Computed values

Within DFT (r2SCAN), ordered Cd₀.₅Zn₀.₅Te [R3m, no. 160] is found to have a volume of 31.8 Å^3/atom.
CoFe₃Ni₅Pt₃ [Pmmm, no. 47] was studied in WC, where its N(E) within ~0.4 eV of EF equals 0.897 states/eV per atom, its near-EF spin polarization equals -48.18 % and its largest on-site spin moment equals 2.946 μ_B.
BrCl₂K₃ [P3̄m1, no. 164] (biaxial ε∥ = +1%, (0001) plane) was studied in SCAN, where its harmonic mean of the directional hole effective masses equals 1.429 mₑ.
Within DFT (PBE), Al₂CuRh [P4/mmm, no. 123] is found to have a lowest Γ-point phonon frequency excluding acoustic modes (imaginary reported as negative) of 125.6 1/cm.
Within MEAM (force field), CoFeMnNi [Pmm2, no. 25] ([100] axis strained uniaxially by -0.8%) is found to have an E(ε) − E(0) of 0.427 meV/atom and a uniaxial stress (tension positive) of -1.507 GPa.
Within PBE+D3(BJ), CdZnO2 [Pmc21] (+2.25% biaxial strain in the (010) plane, other dimensions held) is found to have a lowest Γ-point phonon frequency excluding acoustic modes (imaginary reported as negative) of 61.20 1/cm.
Cu₃PSb [Pmm2, no. 25] was studied in r2SCAN+D3(BJ), where its calculated band gap equals 0.00 eV.
CN₂NbTa₂ [Pm, no. 6] (biaxial ε∥ = +3%, (100) plane) was studied in DFT (LDA), where its N(E) within ~0.2 eV of EF equals 0.254 states/eV per atom.
zinc-blende AsB (+2.25% shear, axes [001] and [110]) was studied in PBE0@PBE, where its calculated band gap equals 2.33 eV. In experiments on unstrained AsB (F-43m), the band gap is 1.8 eV (approximate value).
B2 NiMn [Pm-3m] was studied in RPBE, where its N(E) within ~0.2 eV of EF equals 0.743 states/eV per atom, its mean Fermi velocity ⟨vF⟩ equals 3.714 10⁵ m/s, its near-EF spin polarization equals -51.97 % and its largest on-site spin moment equals 3.525 μ_B.
TaNbP2 [P-6m2] was studied in DFT (PBE), where its N(E) within ~0.2 eV of EF equals 0.179 states/eV per atom, its mean Fermi velocity ⟨vF⟩ equals 3.769 10⁵ m/s, its Voigt–Reuss–Hill shear modulus equals 120.9 GPa, its Young's modulus E in the Hill approximation equals 300.0 GPa, its elastic tensor component C11 equals 278.5 GPa and its elastic tensor component C12 equals 111.7 GPa.
Within PBE+U, Ba₃Ir₂MnO₉ [P6₃/mmc, no. 194] is found to have a calculated Eg sampled on the k-grid (possibly larger than the full-zone gap, set to 0 when less than 0.1 eV) of 0.00 eV.
Within DFT (r2SCAN), ZrTiS2Se2 [P-3m1] (remark: doubtful: it includes the strain energy of another functional's geometry) is found to have a formation energy per atom of -1.47 eV/atom.
ordered Zr₀.₇₅Hf₀.₂₅O₂ [P4̄3m, no. 215] was studied in SevenNet-l3i5 (machine-learned potential), where its volume equals 11.5 Å^3/atom.
Within PET-OMat-S (machine-learned potential), PbSn4Se5 [I4/mmm] is found to have a lowest Γ-point phonon frequency excluding acoustic modes (imaginary reported as negative) of -41.70 1/cm.
Within DFT (r2SCAN), Si5C3Ge2 [I-4m2] (-1.5% biaxial strain in the (001) plane) is found to have a N(E) within ~0.2 eV of EF of 0.182 states/eV per atom, an E(ε) − E(0) of 4.719 meV/atom and a mean in-plane stress (negative in compression) of -3.292 GPa.
O₃SrTi [R3m, no. 160] (biaxial ε∥ = +2.25%, (112̄0) plane) was studied in DFT (LDA) (remark: doubtful: the cells may differ in a second way, such as a distortion that only some of them made, so their differences needn't come from the stated change), where its E(ε) − E(0) equals 11.44 meV/atom.
Ga4Al2P5As [Cm] was studied in GW (G0W0 from PBE), where its calculated lowest direct band-gap energy E_dir equals 2.183 eV.
A sheet of MoZrS4 was studied in DFT (PBE), where its calculated band gap equals 0.00 eV.
CuO₃S [P2₁/m, no. 11] was studied in PBE+D3(BJ) (remark: doubtful), where its harmonic mean of the directional hole effective masses equals 0.748 mₑ.
Within DFT (r2SCAN), VW3 [Cmmm] is found to have a volume of 15.3 Å^3/atom.
BNb₄PSe₂ [P3̄m1, no. 164] was studied in DFT (PBE), where its volume equals 16.5 Å^3/atom.
Within GW (G0W0 from PBEsol), wurtzite GeC [P63mc] (at 3 GPa) is found to have a calculated lowest direct band-gap energy E_dir of 4.073 eV.
Within DFT (r2SCAN), AsNb₄P₅Ta₂ [Imm2, no. 44] is found to have a maximum first-shell bond length around tantalum of 2.590 angstrom.